Formula; Case; Method; Remark; +2/+1 CTL relative to the ZnO VBM [eV]
N-decorated V_O near the interface of amorphous Al2O3 on ZnO(11-20); 0.5 Å from interface 1 on the amorphous Al2O3 side; r2SCAN; "one site in one model; one charge is only metastable; the glass itself may hold the carrier; includes a wider rearrangement of the stack; the same calculation in HSE06 missed its lab check"; 0.02